Calculated properties

| Crystal | Case | Functional | Remark | Result |
|---|---|---|---|---|
| low-density a-InGaZnO<sub>4</sub> model with ρ = 5.53 g·cm⁻³ | O atom (bonded to 1 In, 1 Ga and 2 Zn at 1.86 to 2.34 Å), defect-free, quenched sample 7 | HSE06 on r²SCAN geometries | such values missed their lab check; a learned potential made the glass | quadrupole coupling C_Q of ¹⁷O 1.26 MHz |
| Ge-substituted ZrO<sub>2</sub> (monoclinic, P21/c) with a Ge cation fraction of 12.5% | stress-free, one quasi-random Zr28Ge4O64 cell | r2SCAN | the monoclinic phase is strongly distorted | mean static permittivity (at fixed strain) 20.6; lowest principal static permittivity (at fixed strain) 16.7; middle principal static permittivity (at fixed strain) 21.5; highest principal static permittivity (at fixed strain) 23.6 |